When gaseous Sc(allyl)3 (name: tris(allyl)scandium) is calculated with ωB97X-D3(BJ), the charge on the Sc atom from Hirshfeld population analysis (HPA) is 0.41 e, the least positive Hirshfeld charge on one allyl ligand is -0.14 e and the most positive Hirshfeld charge on one allyl ligand is -0.13 e.